First-principles data

At the GGA-PBEsol level, BInPSb [R3m] shows a lattice parameter a of 3.904 Å, a unit-cell parameter c of 19.59 Å, a density of 5.365 g/cm³, a mean nearest-neighbour distance of 2.189 Å, a minimum distance from In to its nearest neighbors of 2.484 Å and a largest In–ligand distance in the first coordination shell of 2.802 Å.